Simulation summary

* triclinic gallium vanadium oxide GaV2O5 in P-1, triclinic: r2SCAN+U bulk modulus 210 GPa